First-principles data

Crystal & Space group & Case & Method & Result \\
\hline
Mo3 Re1 S10 W1 & No. 8 & sheet, 1-layer & rVV10 & density of states within about 0.2 eV of the Fermi level 0.398 states/eV per atom \\
In$_2$PAs & #8 & Si substituting for In (Si$_{\mathrm{In}}$) (site 1 of 8), 1-in-16 replacement & r2SCAN & lattice constant a 13.97 Å; lattice constant b 4.264 Å; lattice constant c 14.61 Å; mean distance from the doped site to its 4 nearest neighbours 2.384 Å; change in volume per atom -1.088 % \\